1. ordered Mg0.5Cd0.5O (P4/mmm, no. 123): r2SCAN (remark: doubtful: it includes the strain energy of another functional's geometry) E_mix (ref. MgO and CdO, both Fm-3m) 166.5 meV atom⁻¹